Calculated properties

formula, space group, system, functional, remark, result
Fe₂C, "I4/mcm, #140", same cell size and shape as Fe₂B, GGA-PBEsol, -, lowest zone-centre optic mode frequency (negative when imaginary) -232.2 1/cm
AlNiF₆, "R-3, #148", same cell size and shape as CrNiF₆, GGA-PBEsol, -, lowest zone-centre optic mode frequency (negative when imaginary) 119.9 1/cm
Lu₂OSeF₂, "R-3m, #166", same cell size and shape as La₂OSeF₂, GGA-PBEsol, -, lowest zone-centre optic mode frequency (negative when imaginary) -48.71 1/cm
InAl₂BAs₄, "P3m1, #156", -, GFN1-xTB (tight binding), -, lowest zone-centre optic mode frequency (negative when imaginary) -40.37 1/cm
LaNiO2, P4/mmm, -2.4% biaxial strain in the (001) plane, HSEsol, doubtful, lowest zone-centre optic mode frequency (negative when imaginary) -138.9 1/cm
Ag2InF5, Immm, -, PET-MAD-S 1.6 (machine-learned potential), -, lowest zone-centre optic mode frequency (negative when imaginary) 67.13 1/cm
Sc₃MgIn₂, "P4/mmm, #123", -, GGA-PBEsol, -, lowest zone-centre optic mode frequency (negative when imaginary) 80.95 1/cm; phonon contribution to the basal-plane electrical resistivity at room temperature 28.28 μΩ-cm; phonon-limited resistivity along the c axis at room temperature 60.38 μΩ-cm; electron-phonon coupling constant λ 0.174; mean free path l_e of conduction electrons at room temperature 7.131 nm
MgPt, "P4/mmm, #123", -, PET-OMat-S (machine-learned potential), -, lowest zone-centre optic mode frequency (negative when imaginary) 227.7 1/cm